compound	space group	method	bulk modulus K [GPa]
ordered NaTa0.5Nb0.5O3	P4/mmm	PBEsol	201